With DFT (PBE), we obtain for ZrMoN2 (space group P-3m1) (-1% uniaxial strain along [0001]) a mean density of states in a window of roughly ±0.2 eV centred on E<sub>F</sub> of 0.331 states/eV per atom.

Calculations on TiAl<sub>2</sub> (space group Cmmm, #65) (uniaxial strain ∥ [010]: +1%) with DFT (PBE) yield a mean density of states in a window of roughly ±0.2 eV centred on E<sub>F</sub> of 0.443 states/eV per atom, an energy difference ΔE with respect to the unstrained lattice of 0.829 meV/atom and a uniaxial tensile stress (negative in compression) of 1.785 GPa.

Calculations on Mg<sub>2</sub>ZnPb<sub>2</sub> (space group P2/c, #13) with DFT (PBEsol) yield a mean density of states in a window of roughly ±0.2 eV centred on E<sub>F</sub> of 0.423 states/eV per atom.

With DFT (PBE), we obtain for BaSrFeBiSe6 (space group F-43m) (at 1 GPa) a mean density of states in a window of roughly ±0.2 eV centred on E<sub>F</sub> of 0.868 states/eV per atom, a spin polarization near the Fermi level of -24.93 % and a largest local magnetic moment (spin contribution) of 2.528 Bohr magnetons.

With PBE+D3(BJ), we obtain for CuBiH<sub>4</sub> (space group Cmmm, #65) (pressurized to 4 GPa) a mean density of states in a window of roughly ±0.2 eV centred on E<sub>F</sub> of 0.227 states/eV per atom.

With DFT (PBE), we obtain for Ni<sub>4</sub>SiGe<sub>3</sub> (space group Pm, #6) ((001) in-plane biaxial strain of +1%) a mean density of states in a window of roughly ±0.2 eV centred on E<sub>F</sub> of 0.307 states/eV per atom, an energy difference ΔE with respect to the unstrained lattice of 1.841 meV/atom and a direction-averaged in-plane stress σ<sub>ip</sub> (positive for tension) of 2.167 GPa.

Calculations on PdAuAgBi (space group R-3m, #166) (pressurized to 5 GPa) with DFT (PBEsol) yield a mean density of states in a window of roughly ±0.2 eV centred on E<sub>F</sub> of 0.298 states/eV per atom.

Calculations on AlB<sub>3</sub>N<sub>2</sub>P<sub>2</sub> (space group P3m1, #156) ((0001) in-plane biaxial strain of +1.2%) with r2SCAN+D3(BJ) yield a mean density of states in a window of roughly ±0.2 eV centred on E<sub>F</sub> of 0.167 states/eV per atom and a direction-averaged in-plane stress σ<sub>ip</sub> (positive for tension) of 5.543 GPa.